Calculated properties

When an yttrium substitutional on hafnium neighboring an oxygen vacancy defect in ordered Hf0.5Zr0.5O2 in Pc (polar orthorhombic phase, Hf and Zr in alternate (001) planes, charge 0, spin 1/2, on the O site with 2 Hf and 1 Zr at a mean 2.11 Å, about C1 symmetry, nucleus: O with 2 Zr at 2.08 to 2.19 Å, 1 Hf at 2.10 Å and 1 Y at 3.02 Å, 4.75 Å from the atom with the most spin) is calculated with HSE06 hybrid DFT, the principal ¹⁷O hyperfine value (smallest in size) is -6.64 MHz, the principal ¹⁷O hyperfine value (middle in size) is -6.76 MHz, the principal ¹⁷O hyperfine value (largest in size) is -15.5 MHz and the core-polarization part of the isotropic ¹⁷O hyperfine coupling is 2.13 MHz.
We ran HSE06 hybrid DFT on an iron substitutional on gallium neighboring the hydrogen interstitial in monoclinic Ga2O3 (charge 0, spin 2, on the Ga site with 6 O at a mean 2.00 Å, about C1 symmetry, nucleus: O with 3 Ga at 1.84 to 2.03 Å and 1 Fe at 2.17 Å, 2.17 Å from the atom with the most spin) and found that its principal ¹⁷O hyperfine value (smallest in size) is -8.11 MHz, its principal ¹⁷O hyperfine value (middle in size) is -8.70 MHz, its principal ¹⁷O hyperfine value (largest in size) is -14.6 MHz and its core-polarization part of the isotropic ¹⁷O hyperfine coupling is 1.07 MHz.
We ran HSE06 hybrid DFT on a fluorine substitutional on oxygen neighboring a hafnium substitutional on germanium in alpha-quartz GeO2 (charge 0, spin 1/2, about C1 symmetry, nucleus: O with 2 Ge at 1.74 to 1.77 Å, 1.77 Å from the atom with the most spin, the lower in isotropic coupling's size of 2 such) (remark: this charge is never the stable one) and found that its principal ¹⁷O hyperfine value (smallest in size) is -50.9 MHz, its principal ¹⁷O hyperfine value (middle in size) is -51.5 MHz, its principal ¹⁷O hyperfine value (largest in size) is -83.2 MHz and its core-polarization part of the isotropic ¹⁷O hyperfine coupling is 7.36 MHz.
We ran HSE06 hybrid DFT on vanadium (V, which isn't a vacancy) on Ti's site in anatase TiO2 in I41/amd (charge +2, spin 1/2, about C1 symmetry, nucleus: O with 3 Ti at 1.91 to 2.00 Å, 2.72 Å from the atom with the most spin, mean of 2 alike) (remark: a lower, rearranged state exists) and found that its principal ¹⁷O hyperfine value (smallest in size) is -2.24 MHz, its principal ¹⁷O hyperfine value (middle in size) is -2.39 MHz, its principal ¹⁷O hyperfine value (largest in size) is -21.1 MHz and its core-polarization part of the isotropic ¹⁷O hyperfine coupling is 5.19 MHz.
We ran HSE06 hybrid DFT on a silicon-on-hafnium antisite defect neighboring a silicon-on-hafnium antisite defect in HfSiO4 in I41/amd (charge +1, spin 1/2, about C1 symmetry, nucleus: O with 1 Si at 1.63 Å and 2 Hf at 2.12 to 2.28 Å, 2.8 Å from the atom with the most spin) and found that its principal ¹⁷O hyperfine value (smallest in size) is -0.26 MHz, its principal ¹⁷O hyperfine value (middle in size) is -0.38 MHz, its principal ¹⁷O hyperfine value (largest in size) is -13.4 MHz and its core-polarization part of the isotropic ¹⁷O hyperfine coupling is 3.34 MHz.
We ran HSE06 hybrid DFT on Zr on Si's site next to interstitial Cu in α-quartz SiO2 in P3221 (charge 0, spin 1/2, about C1 symmetry, nucleus: O with 2 Si at 1.63 to 1.64 Å and 1 Cu at 2.13 Å, 2.13 Å from the atom with the most spin) (remark: this charge is never the stable one) and found that its principal ¹⁷O hyperfine value (smallest in size) is -25.3 MHz, its principal ¹⁷O hyperfine value (middle in size) is -25.4 MHz, its principal ¹⁷O hyperfine value (largest in size) is -31.7 MHz and its core-polarization part of the isotropic ¹⁷O hyperfine coupling is 1.03 MHz.
We ran HSE06 hybrid DFT on Ca on Hf's site next to interstitial Cu in monoclinic HfO2 in P21/c (charge +2, spin 1/2, about C1 symmetry, nucleus: O with 3 Hf at 2.12 to 2.16 Å and 1 O at 2.30 Å, 2.3 Å from the atom with the most spin) and found that its principal ¹⁷O hyperfine value (smallest in size) is 9.67 MHz, its principal ¹⁷O hyperfine value (middle in size) is 10.7 MHz, its principal ¹⁷O hyperfine value (largest in size) is -198 MHz and its core-polarization part of the isotropic ¹⁷O hyperfine coupling is 59.3 MHz.
We ran HSE06 hybrid DFT on Co on Y's site in cubic Y2O3 in Ia-3 (charge -2, spin 1, on the Y site with 6 O at a mean 2.28 Å, about C1 symmetry, nucleus: O with 4 Y at 2.24 to 2.30 Å, 3.74 Å from the atom with the most spin) and found that its principal ¹⁷O hyperfine value (smallest in size) is 2.69 MHz, its principal ¹⁷O hyperfine value (middle in size) is 2.74 MHz, its principal ¹⁷O hyperfine value (largest in size) is 4.26 MHz and its core-polarization part of the isotropic ¹⁷O hyperfine coupling is -0.53 MHz.
We ran HSE06 hybrid DFT on a carbon substitutional on aluminum neighboring a lanthanum substitutional on aluminum in α-Al2O3 in R-3c (charge 0, spin 1/2, about C1 symmetry, nucleus: O with 1 C at 1.34 Å and 2 Al at 1.90 to 2.05 Å, 1.34 Å from the atom with the most spin) and found that its principal ¹⁷O hyperfine value (smallest in size) is -22.3 MHz, its principal ¹⁷O hyperfine value (middle in size) is -23.0 MHz, its principal ¹⁷O hyperfine value (largest in size) is -63.2 MHz and its core-polarization part of the isotropic ¹⁷O hyperfine coupling is 8.47 MHz.
We ran HSE06 hybrid DFT on a tungsten substitutional on zirconium in monoclinic ZrO2 (charge 0, spin 1, about C1 symmetry, nucleus: O with 1 W at 2.02 Å and 2 Zr at 2.07 to 2.18 Å, 2.02 Å from the atom with the most spin) and found that its principal ¹⁷O hyperfine value (smallest in size) is 0.39 MHz, its principal ¹⁷O hyperfine value (middle in size) is 3.17 MHz, its principal ¹⁷O hyperfine value (largest in size) is -4.67 MHz and its core-polarization part of the isotropic ¹⁷O hyperfine coupling is 1.15 MHz.
When a lithium substitutional on magnesium neighboring a nitrogen substitutional on oxygen in MgO (charge -1, spin 1/2, about C4v symmetry, nucleus: O with 6 Mg at 2.07 to 2.13 Å, 3.01 Å from the atom with the most spin, mean of 4 alike) is calculated with HSE06 hybrid DFT, the principal ¹⁷O hyperfine value (smallest in size) is 1.47 MHz, the principal ¹⁷O hyperfine value (middle in size) is 1.86 MHz, the principal ¹⁷O hyperfine value (largest in size) is 1.93 MHz and the core-polarization part of the isotropic ¹⁷O hyperfine coupling is -0.14 MHz.
When a nickel substitutional on lanthanum in hexagonal La2O3 in P-3m1 (charge 0, spin 3/2, about C3v symmetry, nucleus: O with 1 Ni at 1.94 Å and 3 La at 2.35 Å, 1.94 Å from the atom with the most spin) is calculated with HSE06 hybrid DFT, the principal ¹⁷O hyperfine value (smallest in size) is -9.13 MHz, the principal ¹⁷O hyperfine value (middle in size) is -9.13 MHz, the principal ¹⁷O hyperfine value (largest in size) is -34.0 MHz and the core-polarization part of the isotropic ¹⁷O hyperfine coupling is 7.65 MHz.
We ran HSE06 hybrid DFT on a molybdenum substitutional on zinc in ZnO (charge +2, spin 1, about C3v symmetry, nucleus: O with 4 Zn at 1.92 to 1.99 Å, 4.35 Å from the atom with the most spin, mean of 6 alike) and found that its principal ¹⁷O hyperfine value (smallest in size) is -0.67 MHz, its principal ¹⁷O hyperfine value (middle in size) is -0.75 MHz, its principal ¹⁷O hyperfine value (largest in size) is -1.47 MHz and its core-polarization part of the isotropic ¹⁷O hyperfine coupling is 0.11 MHz.
We ran HSE06 hybrid DFT on interstitial H next to interstitial H in ZrSiO4 in I41/amd (charge +1, spin 1/2, about C1 symmetry, nucleus: O with 1 H at 0.99 Å, 1 Si at 1.69 Å and 2 Zr at 2.30 to 2.59 Å, 2.3 Å from the atom with the most spin) (remark: this charge is never the stable one) and found that its principal ¹⁷O hyperfine value (smallest in size) is 4.25 MHz, its principal ¹⁷O hyperfine value (middle in size) is 7.26 MHz, its principal ¹⁷O hyperfine value (largest in size) is 7.62 MHz and its core-polarization part of the isotropic ¹⁷O hyperfine coupling is -0.01 MHz.
We ran HSE06 hybrid DFT on a silver substitutional on tin in rutile SnO2 in P42/mnm (charge 0, spin 1/2, about C2h symmetry, nucleus: O with 1 Ag at 2.02 Å and 2 Sn at 2.08 Å, 2.02 Å from the atom with the most spin, mean of 2 alike) and found that its principal ¹⁷O hyperfine value (smallest in size) is -13.1 MHz, its principal ¹⁷O hyperfine value (middle in size) is -13.6 MHz, its principal ¹⁷O hyperfine value (largest in size) is -31.0 MHz and its core-polarization part of the isotropic ¹⁷O hyperfine coupling is 4.41 MHz.
When an iridium substitutional on titanium in tetragonal SrTiO3 in I4/mcm (charge +1, spin 1, about C1 symmetry, nucleus: O with 1 Ir at 1.89 Å, 1 Ti at 2.11 Å and 3 Sr at 2.68 to 2.79 Å, 1.89 Å from the atom with the most spin) is calculated with HSE06 hybrid DFT (remark: some of the distortion may be the host's own), the principal ¹⁷O hyperfine value (smallest in size) is 11.9 MHz, the principal ¹⁷O hyperfine value (middle in size) is -20.2 MHz, the principal ¹⁷O hyperfine value (largest in size) is -20.7 MHz and the core-polarization part of the isotropic ¹⁷O hyperfine coupling is 17.2 MHz.